Computed values

| Formula | Space group | System | Functional | Seebeck coefficient at 300 K and an electron concentration of 10¹⁹ cm⁻³ (scattering rate proportional to the DOS) [μV/K] | Seebeck coefficient at 300 K and a hole concentration of 10¹⁹ cm⁻³ (scattering rate proportional to the DOS) [μV/K] |
|---|---|---|---|---|---|
| Bi₂MgTe₄ | R3̄m, #166 | temperature: 300, bands: hse06, doping: 19 | Boltzmann transport with scattering in proportion to the density of states (r2SCAN's bands fitted to HSE06's, with spin-orbit coupling) | -22 | 29 |
| Ag3CuSi2Te6 | P1 | temperature: 300, bands: hse06, doping: 19 | Boltzmann transport with scattering in proportion to the density of states (r2SCAN's bands fitted to HSE06's, with spin-orbit coupling) | -31 | 118 |